r2SCAN run on Rb₃La₂YO₆ (space group C2/m) finished: electrons per atom (filled shells, Rb 4p) = 5.9, band centre from the valence band top (filled shells, Rb 4p) = -10.09 eV, electrons per atom (filled shells, La 5d) = 1.2, band centre from the valence band top (filled shells, La 5d) = -1.50 eV, electrons per atom (filled shells, La 4f) = 0.2, band centre from the valence band top (filled shells, La 4f) = -0.61 eV
r2SCAN run on BaBi(BF₄)F₆ (space group Pnma) finished: electrons per atom (filled shells, B 2p) = 0.8, band centre from the valence band top (filled shells, B 2p) = -3.99 eV, electrons per atom (filled shells, F 2p) = 5.6, band centre from the valence band top (filled shells, F 2p) = -1.65 eV